| Crystal | Space group | System | Method | Remark | Result |
|---|---|---|---|---|---|
| Cr<sub>8</sub>B<sub>3</sub>C | P422 | - | r2SCAN | - | average volume per atom 9.1 Å3/atom |
| rhombohedral DyOF | - | - | HSE06 | doubtful: the run may have ended in a false, metastable or unconverged electronic or spin state | average DOS within approximately ±0.2 eV of the Fermi level 1.073 states/eV per atom; spin polarization P close to the Fermi level -100 % |
| Lu2Te3 | Fddd | (010) surface, 11.9 Å film | r2SCAN | - | EA 4.06 eV |
| Ga<sub>5</sub>InTeSe<sub>3</sub>S<sub>2</sub> | Cm | - | rev-vdW-DF2 | - | average volume per atom 25.9 Å3/atom |
| ZnHf<sub>4</sub>GeC<sub>2</sub> | P-6m2 | - | PBEsol | - | average DOS within approximately ±0.4 eV of the Fermi level 0.422 states/eV per atom |
| Bi<sub>2</sub>Ba<sub>2</sub>O<sub>5</sub> | Pnma | - | HSE06 | - | calculated band gap E<sub>g</sub> 3.24 eV |
| AlAg<sub>4</sub>Au<sub>5</sub>(110) surface | P4/mmm | 4.2 Å slab | r2SCAN | - | surface energy σ 1.03 J/m^2 |
| PtY<sub>2</sub>As<sub>2</sub> | - | film, in (11-20) orientation,, thickness t ≈ 8 Å (ordered-cell indices), Ni substitution at the outermost Pt sites | r2SCAN | - | EA 3.50 eV |
| MgRh3In2 | P-3m1 | - | r2SCAN+D3(BJ)-ATM | - | average DOS within approximately ±0.2 eV of the Fermi level 0.236 states/eV per atom |
| rock-salt MgSe | Fm-3m | magnesium-site bismuth, 1 in every 16 substituted | r2SCAN | - | ΔE<sub>sub</sub> 4.41 eV |
| PtLi<sub>2</sub>F<sub>6</sub> | P4<sub>2</sub>/mnm | neutral vacant fluorine site (site 1 of 2), 36-atom simulation cell | PBEsol | - | total spin moment m<sub>s</sub> of the cell 1 μ_B; highest spin magnetic moment among all atomic sites 0.470 μ_B |
| Yb7Au3 | P63mc | Y substituting for Yb (site 1 of 3), 1 in 28 | MACE-MPA-0 (machine-learned potential) | - | ΔE<sub>sub</sub> 0.17 eV |